compound	symmetry	system	method	remark	result
tetragonal Hf2AgCu(110) slab	P4mm, no. 99	14.1 Å film	DFT-PBEsol	-	DOS within ~0.2 eV of E_F 0.647 states/eV per atom
orthorhombic SrAuIn	Pnma, no. 62	-	DFT-HSE06	doubtful: it includes the strain energy of another functional's geometry	formation energy per atom -0.67 eV atom⁻¹